Computed values

Compound, Case, Method, Remark, Nd solution energy with hexagonal Nd2O3 as source and monoclinic HfO2 as sink [eV per Nd]
unsupported 6-cation-layer (100) slab cleaved from ferroelectric o-Hf0.5Zr0.5O2 (Pca21), "polarization on c, alternating Hf and Zr layers, (1×2) cell, bare surfaces, 2 Nd-for-Hf substitution and 1 O vacancy per 51 Å² cell, dopants in the middle layers", PBEsol on r2SCAN+rVV10 geometries, not checked against measurements; the doped film is only metastable, 0.601